DFT (PBEsol) gives Si substituting for Sc at the coincidence interface of Al3Sc(111) with Si-terminated 3C-SiC(111) (one solute atom per 1.16 nm², matched at 4:13 surface cells, rotated by 13.9°, SiC strained by 4.1% and 4.1%) (remark: not checked against measurements; an idealized interface, with no sites tried inside the SiC) a segregation energy at the most stable site, relative to a substitutional site in bulk Al3Sc (negative = favorable segregation) of -1.62 eV.
r2SCAN meta-GGA predicts that W replacing Al at the Σ11(113)[1-10] symmetric tilt GB of L1_2-Al3Sc (substituting for Al 3.8 Å from the boundary plane, one solute atom per 1.11 nm²) (remark: not checked against measurements) has a solute segregation energy, referenced to a substitutional site in bulk Al3Sc (negative values favour segregation) of 0.03 eV.